Computed values

Crystal; Case; Functional; Remark; Result
gaseous GeH3(SH); name: (sulfanyl)germane; binary-encounter-Bethe (BEB) theory on G0W0 levels//ωB97X-D3(BJ); this method missed its lab check; peak electron-impact TICS 9.17 Å²
gaseous Sb(SH); name: (sulfanyl)antimony; binary-encounter-Bethe (BEB) theory on G0W0 levels//ωB97X-D3(BJ); this method missed its lab check; peak electron-impact TICS 9.79 Å²
gaseous SiMe(NH2)2; name: diamido(methyl)silicon; binary-encounter-Bethe (BEB) theory on G0W0 levels//ωB97X-D3(BJ); this method missed its lab check; peak electron-impact TICS 12.7 Å²
gaseous Ta(OEt); name: ethoxotantalum; binary-encounter-Bethe (BEB) theory on G0W0 levels//ωB97X-D3(BJ); not checked against measurements; "peak electron-impact TICS 15.0 Å²; electron energy at which the ionization cross section peaks 62 eV"
gaseous IO2; name: iodine dioxide; binary-encounter-Bethe (BEB) theory on Hartree-Fock orbitals with an ωB97M-V threshold; "this method missed its lab check; its ionization threshold is unsure"; peak electron-impact TICS 6.66 Å²
gaseous TiF; name: titanium monofluoride; binary-encounter-Bethe (BEB) theory on G0W0 levels//ωB97X-D3(BJ); not checked against measurements; "peak electron-impact TICS 6.03 Å²; electron energy at which the ionization cross section peaks 79 eV"
gaseous Al(allyl)2; name: bis(allyl)aluminium; binary-encounter-Bethe (BEB) theory on G0W0 levels//ωB97X-D3(BJ); this method missed its lab check; peak electron-impact TICS 20.3 Å²
gaseous InMe(Me-amd); name: (N,N'-dimethylacetamidinato)(methyl)indium; binary-encounter-Bethe (BEB) theory on G0W0 levels//ωB97X-D3(BJ); this method missed its lab check; peak electron-impact TICS 24.3 Å²
gaseous As(NHMe)3; name: tris(methylamino)arsine; binary-encounter-Bethe (BEB) theory on G0W0 levels//ωB97X-D3(BJ); this method missed its lab check; peak electron-impact TICS 21.5 Å²
gaseous Sn(vinyl)4; name: tetravinyltin; binary-encounter-Bethe (BEB) theory on G0W0 levels//ωB97X-D3(BJ); this method missed its lab check; peak electron-impact TICS 25.5 Å²
gaseous Ag(PMe3); name: (trimethylphosphine)silver; binary-encounter-Bethe (BEB) theory on G0W0 levels//ωB97X-D3(BJ); not checked against measurements; "peak electron-impact TICS 20.4 Å²; electron energy at which the ionization cross section peaks 68 eV"
gaseous PdS; name: palladium monosulfide; binary-encounter-Bethe (BEB) theory on G0W0 levels//ωB97X-D3(BJ); not checked against measurements; "peak electron-impact TICS 10.9 Å²; electron energy at which the ionization cross section peaks 70 eV"